A sheet of PtS2 in P-3m1 (3 layers) was studied in LDA, where its ionization potential equals 5.60 eV.

a (11-20)-oriented ordered Cd0.5Zn0.5S surface in P3m1 (film 5.9 angstroms in thickness) was studied in HSE06@PBE, where its ionization potential equals 6.84 eV.